Computed values

At the GGA-PBEsol level, V3GaO8 in Cm shows a bulk modulus of 191 GPa.